First-principles data

oxidative addition reaction Rh(acac)(CO) + GeH4 → RhH(GeH3)(acac)(CO) in the gas phase, acac: acetylacetonate by ωB97X-D3(BJ) => Hirshfeld partial charge on Rh in the reaction product 0.26 e
Ta2AlC (P63/mmc, hexagonal), Ti substituting for Ta by optB86b-vdW on r2SCAN geometries (remark: not checked against measurements) => defect formation energy of dissolved Ti, chemical potentials fixed by bulk Ti and bulk Ta -0.70 eV